ordered Al$_{0.25}$In$_{0.75}$P in P$\bar{4}$3m, no. 215, -2% [111] uniaxial strain / r2SCAN meta-GGA / static permittivity: 11.6
LaSi$_2$TaO$_8$ in I$\bar{4}$, no. 82 / GGA-PBEsol / static permittivity: 22.1
BaCaSnF$_8$ in Cm, no. 8 / r2SCAN+D3(BJ)-ATM / static permittivity: 7.4
germanium(IV) selenide (GeSe$_2$) in I$\bar{4}$2d, no. 122, +3% biaxial strain in (110), no Poisson relaxation / r2SCAN meta-GGA / static permittivity: 9.0
YInGe$_2$O$_7$ in C2, no. 5, biaxially strained by -1% in the (001) plane / GGA-PBEsol / static permittivity: 12.9
Ba$_2$AlAsO$_6$ in Fm$\bar{3}$m, no. 225 / r2SCAN meta-GGA (remark: doubtful) / static permittivity: 28.1
CaNa$_2$SiSTe$_3$ in Cm, no. 8 / GGA-PBEsol (remark: doubtful) / static permittivity: 14.6
SbInSe$_3$ in R3c, no. 161 / r2SCAN meta-GGA (remark: doubtful) / static permittivity: 30.2
Ga$_2$MoWO$_8$F$_2$ in P$\bar{4}$m2, no. 115 / GGA-PBEsol / static permittivity: 9.0
LiHfIrGe in F$\bar{4}$3m, no. 216 / DFT-LDA / static permittivity: 26.3
Al$_2$SnTe in I$\bar{4}$2d, no. 122 / r2SCAN+D3(BJ) / static permittivity: 13.3
CsC$_4$N$_3$ in P$\bar{1}$, no. 2 / r2SCAN meta-GGA / static permittivity: 3.5
Na$_2$CdSnTe$_4$ in I$\bar{4}$, no. 82 / r2SCAN meta-GGA / static permittivity: 8.6
MgGeAsP in I2$_1$2$_1$2$_1$, no. 24 / r2SCAN meta-GGA / static permittivity: 11.3
Ba$_2$HfS$_4$ in I4/mmm, no. 139 / GGA-PBEsol (remark: doubtful) / static permittivity: 39.9
dilithium peroxide (LiO) in P4$_2$/mnm, no. 136 / r2SCAN+D3(BJ)-ATM / static permittivity: 5.6